According to GFN1-xTB (tight binding), the point defect V_{Mo}^0 in ordered W0.5Mo0.5Se2 [P-6m2, hexagonal] (under +0.75% of biaxial strain in the (0001) plane, 24-atom cell) has a calculated gap between filled and empty levels of 0.000 eV.

According to PBE, the point defect V_{Sb}^0 (site 3 of 3) in Ga2Al4As2PSb3 [Pm, monoclinic] (48-atom cell) has a calculated gap between filled and empty levels of 0.000 eV.

At the GFN1-xTB (tight binding) level, P substituting for Si (site 4 of 6) in GeSi3 [Cm] (16.7% P) shows a calculated gap between filled and empty levels of 0.000 eV.

At the HSE06+D4 level, the point defect Si_{P} in AlGaNP [R3m, rhombohedral] (1 in 7) shows a calculated gap between filled and empty levels of 0.000 eV.

According to PBEsol, the point defect Pb_{In} (next to 4 Sb) in In2GaAsSb2 [P3m1, trigonal] (25% Pb) has a calculated gap between filled and empty levels of 0.000 eV.

At the HSE06 level, the point defect S_{N} (next to 4 In) in ordered In0.5Al0.5N [P3m1, trigonal] (25% S) (remark: doubtful: the moment doesn't fit the electron count, so bands are partly filled on this k-mesh) shows a calculated gap between filled and empty levels of 0.000 eV, a net spin moment of the cell of 0.509 μB and a largest spin moment on one atom of 0.125 μB.

At the HSE06 level, ordered Sn0.25Ge0.75 [P3m1, trigonal] (remark: doubtful: the step to a band edge, which was taken from another method's bands, may not hold here) shows a calculated gap between filled and empty levels of 0.000 eV.

According to PBE, ordered CdS0.5Se0.25Te0.25 [P3m1, trigonal] has a calculated gap between filled and empty levels of 0.000 eV.